aqueous [Ce(C2O4)(H2O)7]⁺, capped square antiprismatic, doublet, ligand bound by 2 carboxyl O; ligand, in any protonation state: oxalate; B3LYP-D4/C-PCM with no outer waters; shortest Ce–O(carboxyl) bond length: 2.449 Å; length of the longest cerium–carboxyl oxygen bond: 2.495 Å; shortest Ce–OH2 bond length: 2.617 Å; longest Ce–water bond distance: 2.641 Å